Simulation summary

Task: estimate the r2SCAN result for Rh₂SrSe₄ (Pnma).
Answer: calculated band gap 0.41 eV

Q: What does r2SCAN give for Bi4O7 (P-1)?
A: The net moment is 0.00 μB per atom.

Q: What does r2SCAN+rVV10 give for BiMoO3 (P1)?
A: The energy of formation is -1.72 eV per atom.

Task: estimate the r2SCAN result for CuGeC (P-3m1).
Answer: energy of formation 0.35 eV per atom

Task: estimate the r2SCAN with spin-orbit coupling, self-consistent result for Fe₄WSiB₂ (I4/mcm).
Answer: self-consistent anisotropy constant K in r2SCAN 1.45 MJ/m³ and self-consistent anisotropy energy per magnetic atom in r2SCAN 0.194 meV

Task: estimate the PBEsol+DMFT at 600 K with a fixed double counting, paramagnetic result for manganese(VI) oxide (R-3c) (double counting: fixed, bands: pbesol, kelvin: 600).
Answer: paramagnet's gap by DMFT 0.0 eV, mass enhancement by DMFT 2.22, electronic heat capacity coefficient γ by DMFT, per formula unit 30.5 mJ/(mol K²), paramagnet's largest lasting local moment along one axis by DMFT 1.03 μB and largest instantaneous local moment along one axis by DMFT 2.13 μB

Task: estimate the r2SCAN+rVV10 result for tantalum dinitride (C2/m).
Answer: volume 14.3 Å³ per atom

Task: estimate the r2SCAN result for MnBaO₂ (I-42d).
Answer: largest altermagnetic splitting 0.04 eV and lead of the best altermagnetic order over the best other 18.4 meV per magnetic atom

Task: estimate the r2SCAN result for Mn₄Sm₂Ba₂O₁₁ (P2).
Answer: energy of formation -2.78 eV per atom

Task: estimate the r2SCAN result for Al₃MgO (P3m1).
Answer: volume 13.5 Å³ per atom

Task: estimate the r2SCAN result for YLuSrO₄ (P-6).
Answer: energy of formation -3.58 eV per atom

Task: estimate the r2SCAN+rVV10 result for SrSn8 (P-3m1).
Answer: energy of formation -0.18 eV per atom